Computed values

## BAs (space group F-43m, cubic), stretched along [211], otherwise unconstrained
r2SCAN meta-GGA results
B-As bond length (most elongated bond of this type) under a tensile strain of 20%: 2.590 Å

## gas-phase reaction TaH2Cl3 + H2 → TaH3Cl2 + HCl
r2SCAN-D4//ωB97X-D3(BJ) results
remark: the same calculation in ωB97M-V missed its lab check on activation energies; the saddle lies below the separated products
activation enthalpy at 298 K relative to the separated reactants on the singlet surface: 137.0 kJ/mol

## amorphous Ga-Zn-O with Ga:Zn = 1:1, O atom (bonded to 2 Ga and 1 Zn; 3.99 Å from the defect) at interstitial H (charge -1; as H on metal; nearest metals Zn at 1.6 Å, Zn at 1.6 Å, Ga at 2.7 Å, Ga at 3.0 Å and Ga at 3.4 Å)
HSE06 on r2SCAN geometries results
remark: such values missed their lab check; a learned potential made the glass; usually not the lowest form at this charge; includes a lasting rearrangement of the glass
C_Q (e²qQ/h) of ¹⁷O: 5.42 MHz

## zinc-blende GaAs (space group F-43m, cubic), antisite Ga on the As sublattice neighboring a missing As atom (Ga_As–v_As), total spin moment of 1 μB in the -2 charge state and 0 μB in the -3 charge state, with a metastable structure in the -2 charge state
HSE06 hybrid DFT results
remark: one charge is never the lowest (negative U); the same atoms are lower as another defect; such barriers missed their lab check, and real ones can be far lower
classical thermal barrier for electron capture from the 1D configuration-coordinate model, starting charge state -2: 0.02 eV
Marcus electron-capture barrier, q = -2: 0.04 eV

## anatase TiO2 (space group I4_1/amd, tetragonal), Al dopant on a Ti site (Al_Ti), total magnetization (μB): 1 for q = 0, 0 for q = -1
DD-r2SCAN results
remark: the same atoms are lower as another defect; from an extrapolated curve; such values missed their lab check
E_rel (q = 0, from the q = -1 geometry): 1.20 eV
Huang–Rhys factor in charge state 0, starting from the geometry of charge state -1: 25

## TaN (space group P-62m, hexagonal), Au dopant on a Ta site (Au_Ta), most stable of the symmetry-inequivalent sites, chemical-potential limits from the pure elements or the onset of spontaneous vacancies, other compounds neglected
optB86b-vdW on r2SCAN geometries results
remark: not checked against measurements; may not be converged with the cell's size
solution energy of Au under Ta-rich conditions, relative to bulk Au: 4.97 eV
solution energy of Au under N-rich conditions, relative to bulk Au: 2.29 eV

## amorphous InGaZnO4 with 6.9 OH per nm², band of the Ga-O stretch of O bonded to Ga, In and Zn (mixed with the Zn-O stretch of O bonded to two Ga and two Zn; one mode per cell) at the reacting site after the step O-H* + ZnEt2 → O-ZnEt* + C2H6, 1.2 nm² cell
r2SCAN+rVV10 results
remark: one small patch, and a learned potential made the glass; noisy force constants; the product may have lower forms
Cartesian IFC between the bonded atoms in the bond direction: 9.9 eV/Å²

## amorphous In-Zn-O with In:Zn = 2:1, In atom (bonded to 6 O at 2.08 to 2.41 Å), no defects, quench #4
HSE06 on r2SCAN geometries results
remark: such values missed their lab check, which had only other elements; a learned potential made the glass
indium-115 quadrupolar coupling C_Q: 250 MHz

## reaction W(CH3)* → W* + CH3* on Si-terminated tetragonal WSi2(112) precovered with 14.5 Si per nm², in-plane cell area 1.24 nm²
harmonic transition-state theory on rev-vdW-DF2 results
remark: this method missed its lab check on clean surfaces' barriers; an adsorbed state may be short-lived; the surface itself rearranges; the search may have missed a lower arrangement of the layer
log10 of the site-normalized backward rate constant in s⁻¹ at unit coverages, 300 °C: -2.2

## amorphous In-Ga-Zn oxide (In:Ga:Zn = 3:2:1), Ga atom (neighbours O at 1.84, 1.85 and 1.93 Å; H at 1.57 Å; nearest metal In at 2.98 Å; 1.57 Å from the defect) at an O vacancy holding one H (charge +1; as H on metal; the missing O was bonded to 1 In and 2 Ga; nearest metals Ga at 1.7 Å, Ga at 2.1 Å, In at 2.5 Å, Ga at 3.0 Å and Zn at 3.6 Å)
r2SCAN meta-GGA results
remark: such values missed their lab check; a learned potential made the glass
⁷¹Ga C_Q: 24.6 MHz
η_Q: 0.16

## WSe2 (2H polytype, P63/mmc) containing 6.7×10²⁰ Sb atoms per cm³ on 2.08% of its Se lattice sites, layered bulk, periodic dopants (q = 0), undoped r2SCAN+rVV10 cell, w/o SOC
HSE06 on r2SCAN+rVV10 geometries results
remark: this method missed its lab check
computed band-gap change ΔE_g for jellium hole doping of the pure host to the same carrier concentration: -0.030 eV

## oxygen interstitial close to the SiO2/Si3N4 interface, 1.5 Å into amorphous Si3N4 from interface 2, bonded to 3 Si at charge +2 and to 2 Si at charge -2, E_F at the VBM of amorphous Si3N4, O2 molecule reference
HISS results
remark: one site in one model; includes a wider rearrangement of the stack; the defect moves or rebonds away from this site; not checked against measurements
ΔH_f (q = +2): -1.18 eV
ΔH_f (q = +1): -1.03 eV

## gaseous Mo(NtBu)2(NMe2), name: bis(tert-butylimido)(dimethylamido)molybdenum
G0W0@ωB97X-D3(BJ)//ωB97X-D3(BJ) results
remark: not checked against measurements
vertical ionization energy from occupied level 19 (counted from the HOMO, degenerate levels as one): 20.0 eV
vertical ionization energy from occupied level 20 (counted from the HOMO, degenerate levels as one): 22.1 eV
vertical ionization energy from occupied level 21 (counted from the HOMO, degenerate levels as one): 22.5 eV
vertical ionization energy from occupied level 22 (counted from the HOMO, degenerate levels as one): 22.5 eV
vertical ionization energy from occupied level 23 (counted from the HOMO, degenerate levels as one): 22.7 eV
vertical ionization energy from occupied level 24 (counted from the HOMO, degenerate levels as one): 26.3 eV

## acetylacetone (enol) adsorbed on GaN(0001), with H on three in four of the top Ga atoms, associative (non-dissociative) adsorption at 0.95 nm⁻²
rev-vdW-DF2//r2SCAN+rVV10 results
remark: not checked against measurements; the slab has an unscreened polarization field; at best metastable, as a reacted form is lower in r2SCAN+rVV10; a bond of the surface opens
energy of adsorption, negative when adsorption is favorable: -1.42 eV

## YAG (Y3Al5O12), Ag dopant on an Al site (Ag_Al), 16a site, 6-fold coordinated by O, average neighbour distance 1.92 Å, with elemental reservoirs
HSE06 hybrid DFT results
remark: not checked against measurements
formation energy with the Fermi level at midgap: 9.37 eV
favored charge state for the Fermi level at the gap center: -1 e
defect formation energy at the valence band maximum (q = +2): 7.83 eV
defect formation energy at the valence band maximum (q = +1): 8.59 eV
defect formation energy at the valence band maximum (q = 0): 9.93 eV
defect formation energy at the valence band maximum (q = -1): 12.51 eV

## isolated slab with 2 metal-atom layers built from bulk ferroelectric Pca21 HfO2 in the (111) orientation, 1 by 2 cell, polar axis c, positive face gains and negative face loses 1 O²⁻ per 90 Å² cell, face names follow the film's polarization when cut
r2SCAN on r2SCAN+rVV10 geometries results
remark: not checked against measurements; the film left that phase as it relaxed, and what it became depends on the search
surface excess energy per unit area relative to the parent crystal, averaged over both sides: 1.204 J m⁻²
E_rel (reference: bulk monoclinic P21/c): 905.9 meV per cation
ΔE per added surface charge pair vs. the bare slab (ΔE < 0 is favorable): -1.774 eV
vacuum level difference between the polar faces (positive minus negative): 0.03 eV

## RhSi (space group P2_13, cubic), B20 structure, shear plane (001), shear direction [100], other stress components held at zero
r2SCAN meta-GGA results
d(Rh–Rh) (most elongated Rh–Rh bond, shear strain γ = 0%): 2.891 Å
d(Rh–Rh) (most elongated Rh–Rh bond, shear strain γ = 1.4%): 2.909 Å
d(Rh–Rh) (most elongated Rh–Rh bond, shear strain γ = 3.5%): 2.939 Å
d(Rh–Rh) (most elongated Rh–Rh bond, shear strain γ = 7%): 2.995 Å
d(Rh–Rh) (most elongated Rh–Rh bond, shear strain γ = 10.5%): 3.063 Å
d(Rh–Rh) (most elongated Rh–Rh bond, shear strain γ = 14%): 3.157 Å

## the aqueous reaction HOCl + Si(SiH3)4 → HCl + Si(SiH3)3(OSiH3), undissociated molecules at 1 mol/L in pure water, no explicit solvent
ωB97M-V/SMD//B3LYP-D4 results
remark: checked against only a few measurements
Gibbs free energy of reaction at 25 °C: -380.1 kJ/mol
ΔE_rxn (electronic): -383.2 kJ/mol

## gaseous Nb(NtBu)Br2, name: dibromo(tert-butylimido)niobium
binary-encounter-Bethe (BEB) theory on G0W0 levels//ωB97X-D3(BJ) results
remark: not checked against measurements
electron-impact ionisation rate coefficient for Maxwellian electrons at kT = 2 eV: 8.7e-16 m³/s
electron-impact ionisation rate coefficient for Maxwellian electrons at kT = 3 eV: 6.8e-15 m³/s
electron-impact ionisation rate coefficient for Maxwellian electrons at kT = 5 eV: 4.2e-14 m³/s
electron-impact ionisation rate coefficient for Maxwellian electrons at kT = 10 eV: 2.1e-13 m³/s

## free-standing (101)-oriented anatase TiO2 film (I41/amd, 6 cation layers thick), 2×1 cell with bare faces: 1 Ca substituted for Ti, 1 V_O, 39 Å² cell, dopant layer = 2nd cation layer from the surface
one-shot HSE06 on r2SCAN+rVV10 orbitals and geometries results
remark: not checked against measurements; the k-mesh can miss a band edge
ionisation energy I for the face near the dopant sites: 8.35 eV
IP (far surface): 8.40 eV

## an O vacancy with 2 N in place of 2 O beside it near the interface of amorphous HfO2 on amorphous InGaZn4O7, 0.2 Å into the amorphous HfO2 from interface 1
TASK results
remark: one site in one model; shallow levels aren't counted; involves a charge at which two N have bonded as N2 or its anion; the defect moves or rebonds away from this site; its depth differs with its charge
stable charge state at the VBM of amorphous InGaZn4O7: 6 e

## amorphous In-Zn-O with In:Zn = 1:2, O atom (bonded to 2 In and 2 Zn; 3.58 Å from the defect) at interstitial H (charge -1; as H on metal; nearest metals Zn at 1.6 Å, In at 1.8 Å, Zn at 2.4 Å, Zn at 2.9 Å and Zn at 3.1 Å)
HSE06 on r2SCAN geometries results
remark: such values missed their lab check; a learned potential made the glass; usually not the lowest form at this charge
C_Q (e²qQ/h) of ¹⁷O: -3.53 MHz

## In-Ga-Zn oxide (amorphous, 10:1:1 metal atomic ratio), In atom (bonded to 5 O; 3.40 Å from the defect) at an O vacancy with one H 2.3 Å away (charge -1; as H on metal; the missing O was bonded to 3 In; the metals nearest to the vacant site are In at 1.5 Å, In at 1.9 Å, In at 2.3 Å, In at 3.1 Å and In at 3.5 Å)
LAK on r2SCAN geometries results
remark: such values missed their lab check, which had only other elements; a learned potential made the glass; it may ionize in a larger cell; metals trap two of the electrons, and in HSE06 such forms are almost never as stable as charge +1
indium-115 quadrupolar coupling C_Q: 134 MHz

## 4H-SiC, Mg dopant on a Si site neighboring antisite Si on the C sublattice (Mg_Si–Si_C), 4H polytype, charge +3, spin 1/2, on the quasi-cubic site of C and the quasi-cubic site of Si, about Cs symmetry, nucleus: Si with 3 C at 1.86 to 1.89 Å, 3.25 Å from the atom with the most spin
HSE06 hybrid DFT results
remark: the isotropic part lacks core polarization
²⁹Si principal hyperfine coupling constant (smallest in magnitude): 31.4 MHz
²⁹Si hyperfine parameter A_2 (principal values ordered by magnitude): 31.6 MHz
largest-magnitude principal value of the ²⁹Si hyperfine tensor: 54.7 MHz